Calculated properties

r²SCAN run on La2C2I (space group C2/c) finished: density = 5.88 g/cm³, cohesive energy = 5.78 eV/atom, states at Fermi level = 0.36 per eV per atom
HSE run on Li4Sr3Si2N6 (space group C2/m) finished: calculated band gap = 3.07 eV
DD-r2SCANH with spin-orbit coupling run on Cs3(PF6)2Br (space group R-3c) finished: excess of the least direct gap over the band gap by DD-r2SCANH = 0.00 eV
a calculation of effective masses (r2SCAN on HSE06's structure, without spin-orbit coupling) run on Ruddlesden-Popper Sr₂TiO₄ (space group I4/mmm) (remark: or more) finished: electron mass in the heaviest direction = 50 mₑ
r2SCAN+rVV10 run on orthorhombic Ca1 In2 Te3 (space group Immm) finished: formation energy = -0.84 eV per atom
r²SCAN run on tetragonal Fe1 Ni2 P2 (space group P-4m2) finished: magnetic moment = 0.00 μB per atom
HSE run on orthorhombic O6 Sn2 Zr1 (space group Cmmm) finished: calculated least direct gap = 3.32 eV
r2SCAN+rVV10 run on trigonal In3 Sb1 Te2 (space group P-3m1) finished: volume = 28.8 Å³ per atom
r²SCAN run on rhombohedral Al5 W1 (space group R-3c) finished: phonon-limited resistivity at 300 K along the best direction in r2SCAN = 18.00 μΩ cm, ratio of the highest to the lowest resistivity by direction in r2SCAN = 1.11, phonon-limited resistivity at 77 K by Ziman's formula in r2SCAN = 1.95 μΩ cm, rise of the phonon-limited resistivity with temperature at 300 K in r2SCAN = 0.401 % per K, Drude lifetime of the electrons at 300 K in r2SCAN = 15.8 fs, plasma energy in r2SCAN = 4.07 eV
r²SCAN run on Na2H(OH) (space group P21/m) finished: formation energy = -0.96 eV per atom
r²SCAN run on SrBi4Te3 (space group Pm-3m) finished: density = 7.75 g/cm³, cohesive energy = 2.73 eV/atom, states at Fermi level = 0.668 per eV per atom
r²SCAN run on monoclinic As2 Li1 Na1 S4 (space group Pc) finished: volume = 21.9 Å³ per atom
r²SCAN run on tetragonal As1 Mg3 Rh4 (space group P4/mmm) finished: volume = 14.4 Å³ per atom
r²SCAN run on orthorhombic In1 Ir1 Ru1 Sn3 (space group Pmm2) finished: density = 9.94 g/cm³, cohesive energy = 4.42 eV/atom, states at Fermi level = 0.657 per eV per atom
r²SCAN run on tetragonal Al1 Ba1 Ga3 (space group I-4m2) finished: volume = 22.4 Å³ per atom
GGA-PBEsol run on rhombohedral Ba1 Mg1 O6 Ta2 (space group R3) finished: calculated band gap = 0.00 eV